Task: estimate the LAK result for a (11-20) slab of NaInSe2 (space group No. 166) (6.0 Å thick) (remark: doubtful: it includes the strain energy of another functional's geometry).
Answer: surface energy per unit area 0.48 J m-2

Task: estimate the PBEsol result for a (1 0 0) slab of CaCo2P2 (space group No. 139) (3.8 Å thick).
Answer: surface energy per unit area 1.63 J m-2

Q: What does HISS give for a (1 1 0) slab of half-Heusler NaCdAs (18.4 Å thick) (remark: doubtful: it includes the strain energy of another functional's geometry)?
A: The surface energy per unit area is 0.39 J m-2.

Task: estimate the HSE06 result for a (10-10) slab of Sr2LaAg6 (space group No. 191) (21.3 Å thick) (remark: doubtful: it includes the strain energy of another functional's geometry).
Answer: surface energy per unit area 0.67 J m-2

Task: estimate the r2SCAN result for the (100) surface of TiWCu (space group P4/nmm) (4.7 Å film).
Answer: surface energy per unit area 2.88 J m-2

Task: estimate the HSE12 result for the (10-10) surface of Sc6PtTe2 (space group P-62m) (13.4 Å film) (remark: doubtful: it includes the strain energy of another functional's geometry).
Answer: surface energy per unit area 0.81 J m-2

Task: estimate the r2SCAN result for the (110) surface of Mg4NbRh5 (space group P4/mmm) (8.8 Å film).
Answer: surface energy per unit area 1.75 J m-2

Task: estimate the rMS-RPBEl result for a (11-20) slab of AuSn2Bi (space group No. 166) (6.4 Å thick) (remark: doubtful: it includes the strain energy of another functional's geometry).
Answer: surface energy per unit area 0.48 J m-2

Task: estimate the OFR2 result for the (10-11) surface of Ti2Pt3Zn2 (space group R-3m) (11.2 Å film) (remark: doubtful: it includes the strain energy of another functional's geometry).
Answer: surface energy per unit area 1.90 J m-2

Task: estimate the r2SCAN result for a (0 1 0) slab of NiCuAl (space group No. 63) (5.9 Å thick).
Answer: surface energy per unit area 2.04 J m-2

Task: estimate the rev-vdW-DF2 result for the (11-20) surface of LaAlSi2 (space group P-3m1) (6.2 Å film) (remark: doubtful: it includes the strain energy of another functional's geometry).
Answer: surface energy per unit area 1.07 J m-2

Q: What does HSE06 give for a (1 1 1) slab of Ca2Rh6B (space group No. 225) (9.3 Å thick) (remark: doubtful: it includes the strain energy of another functional's geometry)?
A: The surface energy per unit area is 1.53 J m-2.